With DFT (PBEsol), we obtain for monoclinic CsCuF$_{5}$ (#12) (constrained to the CsAgF$_{5}$ lattice) an average nearest-neighbor distance at the 6-coordinate Cu site of 1.876 Å.

With r2SCAN+rVV10, we obtain for monoclinic CuIn$_{2}$Cl$_{4}$ (#12) an average nearest-neighbor distance at the 6-coordinate Cu site of 2.671 Å.